At the rev-vdW-DF2//r²SCAN+rVV10 level, the reaction C6H6O3P* + H* → C6H6 + HO3P* at a full inhibitor layer of phenylphosphonic acid (bound by PhPO3H2 + OH* → PC6H6O3* + H2O; 3.4 per nm²) on a-SiO$_2$ with a surface OH coverage of 4.1 per nm² (1.45 nm² surface unit cell) (remark: r2SCAN+rVV10 missed its lab check on layers' densities and losses; one patch of a glass that a learned potential made; other bonds change too; the slab has a lower form) shows an activation barrier of 3.03 eV, a highest barrier measured from an on-path minimum of 3.09 eV, a ΔE$_{rxn}$ to the adsorbed products of 0.12 eV, a reaction energy with products at infinite separation of 0.52 eV and a byproduct desorption energy, E$_{des}$ of 0.41 eV.
According to transition-state theory on ωB97M-V//r²SCAN+rVV10, (dimethylamino)dimethyl(octyl)silane adsorbed on a-HfO$_2$ with a surface OH coverage of 6.7 per nm² (2.39 nm² supercell, gas pressure 10 Pa) (remark: not checked against measurements; includes a rearrangement of the surface; one patch of a glass that a learned potential made) has a log10 of the equilibrium fractional coverage by the intact molecule at 250 °C, ignoring reactions of 0.0.
At the transition-state theory on optB88-vdW//r²SCAN+rVV10 level, the reaction [C6H6N]* + Hf(MeCp)2Me2 → Me* + [C6H6N]Hf(MeCp)2Me (Hf(MeCp)2Me2 = dimethylbis(methylcyclopentadienyl)hafnium) at a full inhibitor layer of aniline (bound by aniline → C6H6N* + ½ H2; 5.4 per nm²) on clean copper (111) surface (1.48 nm² supercell, gas pressure 10 Pa) (remark: not checked against measurements; a surface atom is drawn up, over an unknown barrier; the separated products may be too high; with estimated vibrations) shows a k$_B$ T² d ln k$_{des}$/dT for the gaseous product at 250 °C of 1.39 eV and a lg(k$_{des}$/s⁻¹) for gaseous product desorption, T = 250 °C of 5.6.
According to optB88-vdW//r²SCAN+rVV10, tris(acetylacetonato)ruthenium adsorbed on a full inhibitor layer of bis(dimethylamino)dimethylsilane (bound by SiMe2(NMe2)2 → SiC6H17N2* + ½ H2; 1.9 per nm²), less one molecule per cell, on clean ruthenium (0001) surface (1.57 nm² surface unit cell) (remark: not checked against measurements; it binds more strongly between the inhibitors) has an energy change on adsorption of the intact molecule (negative if bound) of -1.56 eV.
According to optB88-vdW//r²SCAN+rVV10, the reaction [C7H5O2]* + Ru(tmm)(CO)3 → [C7H5O2]Ru(tmm)(CO)2* + CO (Ru(tmm)(CO)3 = tricarbonyl(trimethylenemethane)ruthenium) at a full inhibitor layer of benzoic acid (bound by PhCOOH → C7H5O2* + ½ H2; 5.6 per nm²) on clean (100) surface of TiN (1.78 nm² surface unit cell) (remark: not checked against measurements; a structure isn't fully relaxed; from a constrained structure, not a true saddle; its electronic state is in doubt; other bonds change too) has a transition-state energy relative to the separated reactants of 15.54 eV and an E$_a$ from the adsorbed state of 16.06 eV.
At the r²SCAN+rVV10 level, the reaction [C3H2N2]H* + Hf(NMe2)4 → [C3H2N2]Hf(NMe2)3* + HNMe2 (Hf(NMe2)4 = tetrakis(dimethylamido)hafnium) at a full inhibitor layer of imidazole (bound by imidazole → C3H3N2* + ½ H2; 6.1 per nm²) on clean tungsten (110) surface (1.48 nm² surface unit cell) shows a shorter of the two reacting H-N distances at the TS of 1.02 Å, a reacting H-N distance at the transition state (longer of two) of 2.30 Å, a shorter of the two reacting Hf-N distances at the TS of 2.49 Å and a reacting Hf-N distance at the transition state (longer of two) of 2.58 Å.
At the transition-state theory on r²SCAN+rVV10 level, bis(cyclopentadienyl)ruthenium adsorbed on amorphous Si$_3$N$_4$ with F and NH surface densities of 4.3 and 4.3 nm⁻², respectively (1.16 nm² supercell, gas pressure 10 Pa) (remark: not checked against measurements; one patch of a glass that a learned potential made; the slab has a lower form) shows a log10 of the equilibrium fractional coverage by the intact molecule at 250 °C, ignoring reactions of -6.9.
According to optB88-vdW//r²SCAN+rVV10, the reaction Ru(EtCp)2 → Ru(EtCp)* + EtCp* (Ru(EtCp)2 = bis(ethylcyclopentadienyl)ruthenium) at a full inhibitor layer of aniline (bound by aniline → C6H6N* + H*; 2.7 per nm²), less one molecule per cell, on adsorbate-free amorphous Al$_2$O$_3$ (1.11 nm² surface unit cell) (remark: not checked against measurements; one patch of a glass that a learned potential made) has an energy change of reaction from isolated reactants to adsorbed products of 1.91 eV.
At the transition-state theory on optB88-vdW//r²SCAN+rVV10 level, the reaction C4H10N* → C4H9* + HN* at a full inhibitor layer of butylamine (bound by BuNH2 → C4H10N* + ½ H2; 5.9 per nm²) on clean molybdenum (110) surface (1.54 nm² surface unit cell) (remark: r2SCAN+rVV10 missed its lab check on layers' densities and losses; the products may lie far above their lowest places; the top and products are at different molecules of the layer; with estimated vibrations) shows a log10 of the reverse rate constant in s⁻¹ at 250 °C of -2.7.
According to r²SCAN+rVV10, tricarbonyl(2,3-dimethylbutadiene)ruthenium adsorbed on hexagonal La$_2$O$_3$(0001) surface with a hydroxyl density of 10.0 OH/nm² (1.20 nm² surface unit cell) (remark: the slab has a lower form; the surface has many forms, and lower ones may exist) has a dipole moment change per cell upon adsorption (positive end outward = positive) of -0.21 e Å, a ZPVE contribution to the adsorption energy of 0.02 eV and a ΔS$_{ads}$^harm at 250 °C, 1 bar of -192 J/(mol K).